Computed values

With rev-vdW-DF2//r2SCAN+rVV10, we obtain for the reaction H2(g) + Cl* → H* + HCl(g) (exchange with a surface group; the two bonds swap partners) at a surface Si atom on biaxially strained Cl-covered Si(001)-(2×1), ε = −3.0% (periodic surface cell, 2.22 nm²) (remark: not checked against measurements) an adsorption energy before reaction (negative if bound) of -0.04 eV, a reaction energy (from the separated reactants to the separated products) of 0.73 eV, a reaction energy (from the separated reactants to the adsorbed products, before desorption) of 0.56 eV and a desorption energy of the gaseous product of 0.16 eV.
With HSE06-D3(BJ)//r2SCAN+rVV10, we obtain for the etch step (*CH2)(*O)2SiF + H2O(g) → (*O)2SiF(OH) + *CH3 (H2O breaking the Si-C back bond; CH2 in place of one of the site's O neighbours) on α-cristobalite SiO2(101) with a single-silanol density of 4.9 × 10^14 cm⁻² (1.63 nm^2 surface supercell) (remark: not checked against measurements) an adsorption energy before reaction (negative if bound) of -0.59 eV and a reaction energy (from the separated reactants to the product) of 0.03 eV.